Computed values

Crystal, Symmetry, Functional, Static relative permittivity
LiBaSH, P4/nmm, DFT-LDA, 36.2